Simulation summary

wurtzite CoO(0001) with 5.7 bridging OH per nm² (a model of cobalt's native oxide) versus amorphous SiO2 with 4.1 OH per nm², initial uptake of tetraisopropoxohafnium with no inhibitor, precursor at 10 Pa by transition-state theory on r2SCAN+rVV10 (no better than guessing on published processes) (remark: this method missed its lab check on sticking probabilities; first steps on ideal surfaces, not a film's selectivity; one patch of a glass that a learned potential made; the slab has a lower form; this approach missed its lab check on selectivity; uptake on oxidised Co may be too high) → log10 of the uptake rate on oxidised Co over that on SiO$_2$ at 150 °C 0.0, log10 of the uptake rate on oxidised Co over that on SiO$_2$ at 250 °C 0.0, log10 of the uptake rate on oxidised Co over that on SiO$_2$ at 350 °C 0.0